Computed values

diamond cubic elemental silicon [Fd-3m, No. 227], Sn_Si-Te_Si complex, charge +1, spin 1/2, about C3v symmetry, nucleus: Si with 4 Si at 2.35 to 2.36 Å, 4.49 Å from the atom with the most spin, mean of 3 alike by DD-PBE0 on HSE06 geometries (remark: probably depends on the cell's size; the isotropic part lacks core polarization) => isotropic part of the ²⁹Si hyperfine tensor -13.9 MHz, anisotropic ²⁹Si hyperfine constant b (A∥ = a + 2b) -0.10 MHz
4H-carborundum, Cl_C-F_i complex, 4H polytype, charge +1, spin 1/2, on the hexagonal site of C, about C1 symmetry, nucleus: Si with 4 C at 1.87 to 1.91 Å, 3.13 Å from the atom with the most spin by DD-PBE0 on HSE06 geometries (remark: the isotropic part lacks core polarization) => isotropic part of the ²⁹Si hyperfine tensor -29.6 MHz, anisotropic ²⁹Si hyperfine constant b (A∥ = a + 2b) -2.01 MHz
beta-trisilicon tetranitride, B_Si-Mg_Si complex, charge -2, spin 1/2, about Cs symmetry, nucleus: Si with 4 N at 1.72 to 1.74 Å, 3.36 Å from the atom with the most spin, mean of 2 alike by DD-PBE0 on HSE06 geometries (remark: the isotropic part lacks core polarization) => isotropic part of the ²⁹Si hyperfine tensor 1.81 MHz, anisotropic ²⁹Si hyperfine constant b (A∥ = a + 2b) -0.48 MHz
quartz (silicon(IV) oxide) [P3221, No. 154], C_Si-S_O complex, charge +1, spin 1/2, about C1 symmetry, nucleus: Si with 3 O at 1.61 Å and 1 S at 2.09 Å, 2.09 Å from the atom with the most spin by HSE06 (remark: the isotropic part lacks core polarization) => isotropic part of the ²⁹Si hyperfine tensor 27.6 MHz, anisotropic ²⁹Si hyperfine constant b (A∥ = a + 2b) 0.39 MHz